crystal & symmetry & system & lab value & theory & remark & result \\
\hline
InGaZnO₄ with an amorphous structure & - & O atom (bonded to 2 In, 1 Ga and 1 Zn; 3.09 Å from the defect) at an O vacancy holding one H (charge -1; as H on metal; the missing O was bonded to 1 In, 1 Ga and 1 Zn; nearest metals In at 1.8 Å, Zn at 1.9 Å, Ga at 2.1 Å, In at 2.7 Å and In at 3.5 Å) & - & HSE06 on r2SCAN geometries & such values missed their lab check; a learned potential made the glass; it may ionize in a larger cell; metals trap two of the electrons, and in HSE06 such forms are almost never as stable as charge +1 & ¹⁷O quadrupole coupling constant (C_Q) -3.50 MHz \\
gaseous SiI4 & - & name: silicon tetraiodide & - & r2SCAN-D4//ωB97X-D3(BJ) & this method's mean absolute error is over its lab check's limit & VIE 8.84 eV \\
La-doped monoclinic HfO₂ (P21/c) with La on 6.25% of cation sites and charge-compensating vacancies on 1.56% of O sites & - & clamped to the polar phase's (001) plane at +1% biaxial strain, in its own lowest orientation, one quasi-random Hf30La2O63 cell & - & r2SCAN+rVV10 & not checked against measurements & mean static dielectric constant at fixed strain 18.7; strain-clamped static relative permittivity normal to the film, longest cell axis out of plane and unique twofold axis in plane 15.8; one third of the trace of the optical dielectric tensor 4.60; smallest principal static relative permittivity, strain-clamped 15.5; middle principal static relative permittivity at fixed strain 20.1; maximum principal static dielectric constant, strain-clamped 20.4 \\
the reaction Ru(C2H5)Cp(CO)2* → Ru(cyclo[CCHCHCHCH])(C2H5)(CO)2* + H* on Ru(0001) precovered with 10.1 O per nm² & - & 1.59 nm² cell & - & RPBE//rev-vdW-DF2 & it binds differently on the clean surface & difference in gas-referenced transition-state energy between the covered and clean surfaces (covered − clean) 1.67 eV \\
a free-standing (-101) film of 8 cation layers cut from monoclinic (P21/c) ZrO2 & - & 2×1 cell, bare & - & r2SCAN+rVV10 & not checked against measurements & surface stress σ_s parallel to the 10.47 Å side of the cell (+ tensile, − compressive) -3.54 N/m; surface stress component perpendicular to the 10.47 Å axis (positive in tension) 1.67 N/m; magnitude of the surface shear stress along the 10.47 Å cell edge 0.03 N/m \\
monoclinic gallium(III) oxide & - & Asᵢ & - & r2SCAN & this charge state isn't settled & Bader charge of the As atom in charge state +5 2.92 e; Bader charge of the As atom in charge state +3 1.79 e; Bader charge of the As atom in charge state +1 0.78 e; Bader charge of the As atom in charge state -1 0.00 e \\
Pca21-phase ZrO₂ with silicon on 3.12% of its cation sites and charge-uncompensated vacancies on 1.56% of its O sites & - & stress-free, one quasi-random Zr31SiO63 cell, single domain, axis 1 the long one and 3 along the polarization as counted from fluorite & - & HSE06 & not checked against measurements & elastic stiffness C11 327 GPa; elastic stiffness C22 380 GPa; elastic stiffness C33 377 GPa; elastic stiffness C23 125 GPa; elastic stiffness C13 93 GPa; elastic stiffness C12 124 GPa \\
clean TiN(100) & - & (benzene)(1,3-cyclohexadiene)ruthenium adsorbed, 1.16 nm² cell, gas at 10 Pa & - & transition-state theory on rev-vdW-DF2//r2SCAN+rVV10 & not checked against measurements; the adsorbed molecule has a nearly broken bond & log10(θ) at adsorption-desorption equilibrium for the intact molecule, 250 °C, reactions ignored -6.2 \\
cobalt disilicide & Fm-3m, cubic & Mn_Si & - & PBEsol on r2SCAN geometries & - & Mn magnetic moment 1.50 μB \\
the gas-phase dissociative electron attachment e⁻ + Co(CO)(NO)(PF3) → Co(CO)(PF3) + NO⁻ & - & - & - & r2SCAN-D4//ωB97X-D3(BJ) & not checked against measurements; the double hybrid and the other functionals disagree & 0 K thermochemical limit for the reaction 2.37 eV \\
hydrogenated amorphous silicon nitride (SiN:H) with 20% H (modelled as Si44N62H26) & - & reaction Si-N + NH3 → Si-NH2 + H-N of one molecule with one Si-N bond, at one 1.78 Å bond picked for a low transition state, with the attacked Si bonded to 1 H and 3 N, and the leaving N to 3 Si at angles of 107° and 120° to the bond & - & r2SCAN on r2SCAN+rVV10 geometries & barely checked against measurements; the glass is a bond-switching model; probably about 0.2 eV too low, to judge by coupled cluster on molecules & transition state energy E_TS (referenced to the free gas and pristine glass) 0.71 eV; activation barrier ΔE‡ referenced to the molecule's most stable precursor state at the bond 0.12 eV \\
Rh2Si & Pnma & (111) surface, outer planes as cut: Rh/Rh/Rh/Rh at depths of 0.0/0.2/0.3/0.5 Å, axes: 5.5 × 3.9 × 7.4 Å & - & r2SCAN+rVV10//rev-vdW-DF2 & not checked against measurements & electron work function 4.55 eV \\
BaF2 & Fm-3m & cleavage on the (110) plane, fluorite-type structure, with a stepped cut in a cell of 4.38 × 12.39 Å & - & r2SCAN & not checked against measurements & relaxed work of separation W_sep for the lowest-energy structure found with r2SCAN (both surfaces combined) 0.919 J m⁻² \\
a-SiO₂ with a surface OH coverage of 4.1 per nm² & - & reaction O-H* + MoF6 → O-MoF5* + HF at a full inhibitor layer of trimethoxy(propyl)silane (bound by Si(nPr)(OMe)3 + H* → SiC5H13O2* + CH4O; 2.8 per nm²), less one molecule per cell,, 1.45 nm² cell & - & r2SCAN+rVV10 & one patch of a glass that a learned potential made; the slab has a lower form & H–F distance of the forming or breaking bond in the activated complex 1.24 Å; Mo–O distance of the forming or breaking bond in the activated complex 1.97 Å; reacting O-H distance at the transition state, shortest of 3 1.02 Å; longest reacting O–H bond distance in the transition-state structure, of 3 1.51 Å; Mo–F distance of the forming or breaking bond in the activated complex 2.13 Å \\
gaseous Si(OMe)(OEt)⁺ & - & doublet, cation of: ethoxo(methoxo)silicon & - & ωB97X-D3(BJ) & - & ZPE 3.108 eV \\
gas-phase reaction BH2I → BH2 + I & - & - & - & a collision-limit estimate on PBE0-D3(BJ) with Lindemann falloff & not checked against measurements & log₁₀ k_ub (s⁻¹), upper bound at T = 300 °C and p(N₂) = 100 Pa -21.0 \\
gas-phase dissociative electron attachment e⁻ + SiCl2(NHMe2) → SiCl2⁻ + HNMe2 & - & - & - & r2SCAN-D4//ωB97X-D3(BJ) & not checked against measurements & 0 K thermochemical limit for the reaction -0.12 eV \\
4H-silicon carbide & - & vanadium substituting for C, 4H polytype, quasi-cubic (k) C site, neutral, 3 unpaired electrons, V relaxed off the site, like an interstitial beside a vacancy, averaged over directions & - & PBEsol (partly with r2SCAN force constants) + T-matrix and Boltzmann transport & the same calculation in r2SCAN missed its lab check; leaves out scattering by the defect's spin or reorientation; from a small supercell, whose images affect the defect strongly & lattice heat conductivity for 1 × 10¹⁷ defects per cubic centimetre at 300 K 423 W/(m·K); κ_L at 300 K with 1 × 10¹⁸ defects/cm³ 404 W/(m·K); phonon thermal conductivity at 300 K and a defect density of 1 × 10¹⁹ cm⁻³ 308 W/(m·K); k_ph (300 K, defect conc. 1e20 cm⁻³) 155 W/(m·K) \\
the reaction Si(CH3)3* → Si(CH3)2* + CH3* on Cu(111) & - & - & - & rev-vdW-DF2 & this method missed its lab check; only an estimate, as no saddle converged & E_a from the adsorbed reactant 1.09 eV \\
α-germanium & - & Co_Ge, in its lowest form at each charge & Ge (Fd-3m): defect level above the valence band = 0.25 eV (for Co, double acceptor, first ionization level) & HSE06 & - & double acceptor level (-/2-) above E_v 0.28 eV; pressure coefficient of the (-1/-2) transition level relative to the valence band maximum 15 meV/GPa; pressure coefficient of E_C − ε(-1/-2) 36 meV/GPa \\
reaction RhF₆(g) + 3/2 SiH₄(g) → Rh(s) + 3/2 SiF₄(g) + 3 H₂(g) & - & - & - & ωB97M(2) with measured sublimation enthalpies & the same calculation in ωB97M-V missed its lab check & ΔH_rxn(298 K) -17.74 eV \\
chlorinated (-111) facet of m-HfO₂ carrying 9.2 Cl per square nanometre & - & ligand transfer Cl* + CH3COOH → CH3COO* + HCl, which hands CH3COO to a top Hf atom (originally bonded to 4 O and 3 Cl), 1.31 nm² cell & - & rev-vdW-DF2//r2SCAN+rVV10 & not checked against measurements; a far lower form of the product probably exists; includes the strain of a crowded layer; the product has a lower form & ΔE_r from isolated reactants to desorbed products 0.10 eV; energy change on desorption of the gaseous product 0.29 eV \\
gas-phase reaction SiF3(StBu) → SiF3(SH) + Me2C=CH2 & - & - & - & ωB97M(2)//PBE0-D3(BJ) & not checked against measurements & one-step enthalpic barrier at 298 K 193.7 kJ mol⁻¹ \\
free-standing pentagonal PdSe₂ ML with Ag on one Pd site & - & - & - & HSE06 & a hybrid suits the metal reservoir poorly; a lower bound, as the guest's own compounds aren't counted; not checked against measurements & E_f (q = 0, Se-rich, μ_Ag = μ(fcc Ag)) 0.30 eV; E_f (q = 0, Pd-rich, μ_Ag = μ(fcc Ag)) 1.60 eV \\
CH₃C(C)CH* dissociation into CH₃CC* and CH* on the Al/Sc-terminated Al₃Sc(111) surface & - & - & - & rev-vdW-DF2 & this method missed its lab check & E_a from the adsorbed reactant 1.28 eV \\
Ga-doped wurtzite Al₀.₆₇Sc₀.₃₃N with Ga on 25% of cation sites & - & stress-free, one quasi-random Al20Sc16Ga12N48 cell, single domain & - & HSE06 & not checked against measurements & piezoelectric tensor component e33 2.17 C m⁻²; piezoelectric tensor component e31 -0.66 C m⁻²; piezoelectric tensor component e15 -0.25 C m⁻²; clamped-film piezoelectric coefficient e31,f -1.91 C m⁻² \\
an interstitial O2 molecule in amorphous In-Zn oxide (In:Zn = 1:2) & - & at a site beside a void where it rests at charge 0 as a triplet O2 molecule, with O bonded to Zn at 2.17 Å, Zn at 2.43 Å, and O bonded to no metal, Fermi level at the conduction band minimum, against O2 gas & - & DD-PBE0 & a learned potential made the glass; not checked against measurements, and a related check on crystals missed; without dispersion; one site in one model & defect formation energy, q = 0 1.29 eV; defect formation energy, q = -1 0.02 eV; defect formation energy, q = -2 -0.36 eV \\
a-InGaO (In:Ga = 1:1) & - & Ga atom (bonded to 5 O at 1.87 to 1.99 Å), defect-free, quenched sample 3 & - & HSE06 on r2SCAN geometries & such values missed their lab check; a learned potential made the glass & ⁷¹Ga NMR quadrupolar coupling parameter C_Q 11.4 MHz \\
gas-phase dissociative ionization e⁻ + ZrMe3 → ZrMe2⁺ + CH3 + 2 e⁻ & - & - & - & ωB97M-V//ωB97X-D3(BJ) & not checked against measurements & 0 K thermochemical limit for the reaction 9.34 eV \\
gas-phase ion-pair dissociation e⁻ + ScH₂ → ScH⁺ + H⁻ + e⁻ & - & - & - & PBE0-D3(BJ)//ωB97X-D3(BJ) & not checked against measurements & 0 K thermochemical limit for the reaction 8.37 eV \\
gaseous Au(OH) & - & name: hydroxogold & - & CCSD(T)//ωB97X-D3(BJ) & not checked against measurements & VIE 10.02 eV; adiabatic IP 10.00 eV; vertical EA 1.56 eV; adiabatic electron affinity 1.66 eV; E(neutral) − E(anion) at the anion's equilibrium geometry 1.86 eV \\
Ce-substituted Pca2₁ Hf₀.₅Zr₀.₅O₂, 6.25% of cation sites & - & (001) film at 0% biaxial strain, one quasi-random Hf15Zr15Ce2O64 cell, uniform polarization reversal through the tetragonal structure & - & PBEsol & not checked against measurements & polarization reversal barrier 49.3 meV per formula unit; energy difference between the reversed and initial states at fixed dopant positions 2.7 meV per formula unit; P_s along c (ΔP/2) 51.6 μC cm⁻² \\